Calculated properties

- rhombohedral Cs2Au5In8 (R-3m, #166): DFT (r2SCAN) shear elastic modulus 15 GPa, modulus of elasticity 39 GPa
- wurtzite cadmium sulphide (P63mc, #186): DFT (r2SCAN) K_0 60 GPa [experimental value: bulk modulus 59 GPa (hexagonal, polycrystal, 293 K)]
- Si6Sb3As (Pm), temperature: 300: r²SCAN+rVV10 max. principal κ_L (300 K, BTE, r2SCAN) 33.39 W m⁻¹ K⁻¹, average LTC at 300 K excluding isotope scattering, from r2SCAN Boltzmann transport calculations 18.05 W m⁻¹ K⁻¹, relative weight of four-phonon processes in the scattering of heat-conducting phonons at 300 K (r2SCAN Boltzmann transport) 8.1 %, phonon MFP at 50% of cumulative κ_L at 300 K from the Boltzmann transport equation with r2SCAN 161.0 nm, aa component of the lattice thermal conductivity tensor at 300 K (BTE with r2SCAN force constants) 15.98 W m⁻¹ K⁻¹, b-axis lattice thermal conductivity at 300 K from the Boltzmann transport equation with r2SCAN 33.39 W m⁻¹ K⁻¹
- C40 titanium disilicide (P6222, #180): r²SCAN, for the best-conducting or the mean polarisation (remark: above a zero of ε1 at 1.62 eV that is too damped to count) ħω_p of the lowest plasmon (most conductive polarisation or polarisation average) 19.35 eV
- hexagonal Cu3In (P63/mmc, #194): r²SCAN+rVV10 ρ_calc 9.30 g/cc, E_hull (compound itself excluded from the hull) 19 meV per atom, crystal binding energy relative to isolated atoms 3.78 eV per atom, DOS(E_F) 0.32 per eV per atom
- C15 CaAl2 (Fd-3m): DFT (r2SCAN) ρ_calc 2.47 g/cc, E_hull (compound itself excluded from the hull) -31 meV per atom, crystal binding energy relative to isolated atoms 3.46 eV per atom, DOS(E_F) 0.41 per eV per atom [experimental value: density 2.405 g/cm³ (X-ray density)]
- Mo7N6 (R-3m): DFT (r2SCAN) average volume per atom 10.4 A^3/atom
- tetragonal MgGa2SiN4 (I-42m, #121): DFT (r2SCAN) K_0 194 GPa